First-principles data

derived from a search for surface states (r²SCAN+rVV10) gives CuAlTe2 (I-42d) (remark: may differ on a face or cut of like energy) a surface-to-bulk band gap ratio (semilocal DFT) of 62 %.
derived from a search for surface states (r²SCAN) predicts that CuBe2AlTe3Se (P1) (remark: may differ on a face or cut of like energy) has a surface-to-bulk band gap ratio (semilocal DFT) of 69 %.
derived from a search for surface states (r²SCAN) gives MgPH (Ama2) (remark: may differ on a face or cut of like energy; a learned potential puts a cut that couldn't be used 0.07 J/m² lower) a surface-to-bulk band gap ratio (semilocal DFT) of 100 %.
derived from a search for surface states (r²SCAN+rVV10) predicts that Mg6SbAsN2 (Fm-3m) has a surface-to-bulk band gap ratio (semilocal DFT) of 76 %.
derived from a search for surface states (r²SCAN) gives BaGa4O7 (P63/m) (remark: may differ on a face or cut of like energy) a surface-to-bulk band gap ratio (semilocal DFT) of 90 %.
derived from a search for surface states (r²SCAN) gives zircon-type YAsO4 (I41/amd) a surface-to-bulk band gap ratio (semilocal DFT) of 92 %.
derived from a search for surface states (r²SCAN) gives BaMg3Ga2Ge2O10Cl2 (P-1) (remark: may differ on a face or cut of like energy) a surface-to-bulk band gap ratio (semilocal DFT) of 87 %.
derived from a search for surface states (r²SCAN) predicts that ZnGa2P4H4 (I-4) (remark: may differ on a face or cut of like energy; a learned potential puts a cut that couldn't be used 0.05 J/m² lower) has a surface-to-bulk band gap ratio (semilocal DFT) of 90 %.
derived from a search for surface states (r²SCAN) predicts that hexagonal InGaO3 has a surface-to-bulk band gap ratio (semilocal DFT) of 67 %.
derived from a search for surface states (r²SCAN) predicts that Cu3Ga3Si5P8S4 (I-4) (remark: may differ on a face or cut of like energy; a learned potential puts a cut that couldn't be used 0.13 J/m² lower) has a surface-to-bulk band gap ratio (semilocal DFT) of 0.00 %.